Computed values

[GGA-PBEsol] orthorhombic Al3AsP2 (Imm2), +0.8% biaxial strain in the (001) plane: energy relative to the unstrained structure = 0.969 meV per atom, mean in-plane stress (negative in compression) = 0.930 GPa